Computed values

| Compound | Symmetry | Method | Result |
|---|---|---|---|
| ordered Mg0.75Hg0.25O | No. 47 | LDA | Voigt–Reuss–Hill shear modulus 67.52 GPa; E_Hill 177.9 GPa; ν_VRH 0.318; longitudinal acoustic velocity (polycrystalline average) 6.152 km s⁻¹; transverse wave speed cT in a polycrystalline solid 3.181 km s⁻¹; elastic Debye temperature θD 484.2 K |
| CsRbTe | No. 216 | PET-MAD-S 1.6 (machine-learned potential) | Voigt–Reuss–Hill shear modulus 5.95 GPa; E_Hill 15.26 GPa; elastic constant C11 20.70 GPa; elastic constant C12 7.17 GPa; elastic constant C44 5.46 GPa; ν_VRH 0.282 |
| HfPdIn | No. 194 | MACE-MPA-0 (machine-learned potential) | Voigt–Reuss–Hill shear modulus 46.10 GPa; E_Hill 123.7 GPa; elastic constant C11 224.4 GPa; elastic constant C12 131.5 GPa; elastic constant C13 77.47 GPa; elastic constant C33 176.8 GPa |
| La2ZnCu3 | No. 25 | PET-OMat-S (machine-learned potential) | Voigt–Reuss–Hill shear modulus 13.50 GPa; E_Hill 37.68 GPa; ν_VRH 0.396; longitudinal acoustic velocity (polycrystalline average) 3.351 km s⁻¹; transverse wave speed cT in a polycrystalline solid 1.392 km s⁻¹; elastic Debye temperature θD 169.4 K |
| Ta5V | No. 164 | GGA-PBEsol | Voigt–Reuss–Hill shear modulus 65.21 GPa; E_Hill 176.8 GPa; elastic constant C11 292.1 GPa; elastic constant C12 163.0 GPa; elastic constant C13 157.7 GPa; elastic constant C33 297.4 GPa |
| ZrCu2Ga | No. 225 | PET-OMat-S (machine-learned potential) | Voigt–Reuss–Hill shear modulus 32.77 GPa; E_Hill 90.32 GPa; elastic constant C11 151.6 GPa; elastic constant C12 109.5 GPa; elastic constant C44 44.11 GPa; ν_VRH 0.378 |
| Zn2Hg3Te5 | I-4m2 | Stillinger-Weber (force field) | Voigt–Reuss–Hill shear modulus 16.18 GPa; E_Hill 43.47 GPa; elastic constant C11 73.96 GPa; elastic constant C12 30.02 GPa; elastic constant C13 36.69 GPa; elastic constant C33 61.96 GPa |
| YScInN3 | No. 156 | GGA-PBEsol | Voigt–Reuss–Hill shear modulus 105.1 GPa; E_Hill 265.1 GPa; elastic constant C11 353.7 GPa; elastic constant C12 112.4 GPa; elastic constant C13 97.61 GPa |